formula; space group; case; functional; calculated widest gap near the Fermi level [eV]; calculated gap between filled and empty levels [eV]; experimental value
anatase (titanium(IV) oxide); -; -; LDA; 1.987; 1.987; band gap = 3.3 eV (anatase, 298 K, stated as direct)
GaAl₅P₆; R3; neutral P vacancy (VP) (site 2 of 4), supercell of 48 atoms; evGW0@r2SCAN; 1.349; 0.743; -